Computed values

LDA predicts that Ir2 Pb7 Sn1 in Cm has a theoretical band gap of 0.0 eV.

HSE gives As2 Ga3 In3 P2 Sb2 in C2 a theoretical band gap of 0.7 eV.

HSE gives Al2 Cu3 Ti1 in P63/mmc a theoretical band gap of 0.0 eV.

r2SCAN+SOC gives the (100) surface plane of Ga1 In3 N6 Sc2 in C2/m (4.8-Å-thick slab) a theoretical band gap of 0.0 eV.

HISS predicts that the (11-20) surface plane of As1 P2 Ta3 in P-6m2 (5.0-Å-thick slab) has a theoretical band gap of 0.0 eV.

r²SCAN gives the (110) surface plane of Al1 Cu1 Ir1 Ti1 in F-43m (6.4-Å-thick slab) a theoretical band gap of 0.0 eV.

HSE03 gives the (11-20) surface of CrRh3 in P-6m2 (5.3 Å film) a theoretical band gap of 0.0 eV.

HSE gives Al1 Ga2 Hf1 Zn3 in C2/m a theoretical band gap of 0.0 eV.

HSE gives the (010) surface of Th2Al2C3 in Pnnm (5.8 Å film) a theoretical band gap of 0.5 eV.

Measurements on CoAl (Pm-3m) find a band gap of 0 eV (metallic, no gap). HSE03 predicts that CoAl (cobalt aluminide) in P3m1 has a theoretical band gap of 0.0 eV.

In experiments on BaIrO3 (9R, C2/m), the optical gap is 0.15 eV (single crystal, approximate, gap opening below the 180 K magnetic transition). rSCAN predicts that BaIrO3 in P63mc has a theoretical band gap of 0.0 eV.

HISS predicts that the (11-20) surface of ZrNb3C3 in R3m (7.9 Å film) has a theoretical band gap of 0.0 eV.